Task: estimate the PET-OMat-S (machine-learned potential) result for hexagonal TaW$_5$N$_6$ [P$\bar{6}$m2].
Answer: formation energy -0.4 eV/atom

Q: What does PBE+D3(BJ) give for Nb3MoS7Se [P3m1]?
A: The formation energy is -1.1 eV/atom.

Task: estimate the DFT-PBE result for cubic Fe$_3$Sb [Pm$\bar{3}$m].
Answer: formation energy 0.1 eV/atom

Task: estimate the DFT-PBE result for tetragonal Ba$_2$LaTaO$_6$ [P4/mmm].
Answer: formation energy -2.8 eV/atom

Q: What does PET-OMat-S (machine-learned potential) give for orthorhombic Nb$_4$Zn$_3$Al$_6$Si$_3$ [Pmm2]?
A: The formation energy is -0.3 eV/atom.

When YAlO3 (perovskite, Pnma) is measured, the formation enthalpy is -1813.4 kJ/mol (298 K).
Q: What does DFT-PBEsol give for YAlO3 [R3] (remark: doubtful: it includes the strain energy of another functional's geometry)?
A: The formation energy is -3.3 eV/atom.

Task: estimate the AM05 result for tetragonal Fe$_{12}$Pt$_3$Pd [I4/mmm] (remark: doubtful: it includes the strain energy of another functional's geometry).
Answer: formation energy 0.0 eV/atom

Q: What does vdW-DF give for tetragonal Sr$_2$ZrRuO$_6$ [I4/m]?
A: The formation energy is -2.9 eV/atom.

Task: estimate the PET-OMat-S (machine-learned potential) result for PtNi2Cu4 [R3m].
Answer: formation energy 0.0 eV/atom

Q: What does DFT-PBE give for CaPbF4 [R-3m]?
A: The formation energy is -3.1 eV/atom.

Task: estimate the revPBE result for trigonal Zr$_4$Nb$_2$C$_3$N$_3$ [P3m1] (remark: doubtful: it includes the strain energy of another functional's geometry).
Answer: formation energy -1.1 eV/atom

Q: What does r²SCAN+rVV10 give for rhombohedral BiSbSe$_3$ [R3m]?
A: The formation energy is -0.4 eV/atom.